Crystal & System & Method & Remark & E(heaped or upright) − E(flat-lying) [eV] \\
\hline
SiO$_{2}$(101)-supported Au_2 (α-cristobalite phase, 2.4 –OSiMe3 and 2.4 –OH per nm² of surface) & before reaction with the surface & HSE06+D3(BJ)//r²SCAN+rVV10 & the same calculation in r2SCAN+rVV10 missed its lab check; may include a change of the surface itself; an atom lies within the surface & 0.29 \\
Ir_4/m-WO$_{3}$(001) (clean surface) & before reaction with the surface & DFT-PBEsol & the same calculation in r2SCAN+rVV10 missed its lab check & 0.96 \\
Zn_4 supported on the 0.5 ML (2×1) phase of O chemisorbed in the threefold hollows of Mo(110) & before reaction with the surface & DFT-PBEsol & the same calculation in r2SCAN+rVV10 missed its lab check; a larger cell may hold a lower, longer shape; rests on an intact structure that is metastable against reacting with the surface; the flat form isn't level & 0.29 \\
Ag_5 on hydroxylated m-HfO$_{2}$($\bar{1}$11) (2.3 terminal and 2.3 bridging OH groups per nm²) & before reaction with the surface & rev-vdW-DF2 & the same calculation in r2SCAN+rVV10 missed its lab check & 0.19 \\
cluster of 6 antimony atoms on an octahedrally coordinated (1T) HfS$_{2}$ monolayer & before reaction with the surface & rev-vdW-DF2 & the same calculation in r2SCAN+rVV10 missed its lab check; the flat form isn't level & -1.40 \\
cluster of 2 Ta atoms on a MoSe$_{2}$ monolayer & before reaction with the surface & r²SCAN+rVV10 & this method missed its lab check; rests on an intact structure that is metastable against reacting with the surface; the program warned about an electronic state; the flat form isn't level & 1.19 \\
Zn_6/Gr & before reaction with the surface & rev-vdW-DF2 & the same calculation in r2SCAN+rVV10 missed its lab check; a larger cell may hold a lower, longer shape & -0.17 \\
3-atom tin cluster on the (111) surface of rhodium & before reaction with the surface & DFT-PBEsol & the same calculation in r2SCAN+rVV10 missed its lab check & 2.39 \\